Simulation summary

A sheet of InSe (+2% biaxial strain in its plane) was studied in LDA, where its electron affinity equals 4.03 eV. Within rVV10, PbZrO3 (P4mm) (+3.6% biaxial strain in the (100) plane, other dimensions held) is found to have an energy relative to the unstrained cell of 28.91 meV/atom and a mean in-plane stress, positive in tension of 7.694 GPa. Hf2 Mo1 N4 Zr1 (P3m1, No. 156) (at 2.5 GPa) was studied in MACE-MPA-0 (machine-learned potential), where its volume equals 11.7 Å³ per atom. γ-aluminum hydride (-1.5% biaxial strain in the (010) plane) was studied in PET-OMat-S+D3(BJ) (machine-learned potential), where its energy relative to the unstrained cell equals 1.373 meV/atom and its mean in-plane stress, positive in tension equals -1.572 GPa. Co1 Mn1 Ni1 Pt1 (P4mm, No. 99) was studied in GGA-PBEsol, where its net magnetic moment equals 1.23 μB per atom. Within GGA-PBEsol, C1 Hf1 N2 Ti2 (P3m1, No. 156) is found to have a density of 8.476 g/cm³, a mean distance to the nearest neighbour of 2.152 Å, a lattice constant a of 3.082 Å, a lattice constant c of 7.485 Å and a mean distance from the Hf site to its 6 nearest neighbours of 2.228 Å. Within GGA-PBE, CrMnSe2 (Imm2) (on the lattice of CrMnTe2) is found to have a mean distance to the nearest neighbour of 2.816 Å and a mean distance from the Se site to its 6 nearest neighbours of 2.857 Å. A two-dimensional structure of Ca1 Cl4 Zn1 was studied in PBE+D4, where its electron affinity equals 3.91 eV.